{"compound": "Fe2Ba2Si2C", "space_group": "C2/m", "method": "r²SCAN", "bulk modulus [GPa]": 44}
{"compound": "strontium orthogermanate", "space_group": "P21/c", "method": "r²SCAN", "bulk modulus [GPa]": 88}
{"compound": "Al3Ga2NiY3", "space_group": "P-62m", "method": "r²SCAN", "bulk modulus [GPa]": 92}
{"compound": "LaRhCu", "space_group": "Imma", "method": "r²SCAN", "bulk modulus [GPa]": 110}
{"compound": "MgLaSi2", "space_group": "I41/amd", "method": "r²SCAN", "bulk modulus [GPa]": 75}
{"compound": "NiScC2", "space_group": "P4/nmm", "method": "r²SCAN", "bulk modulus [GPa]": 197}
{"compound": "Zr2RhPt", "space_group": "Amm2", "method": "r²SCAN", "bulk modulus [GPa]": 172}
{"compound": "SnGa3Sc4", "space_group": "Pmm2", "method": "r²SCAN", "bulk modulus [GPa]": 81}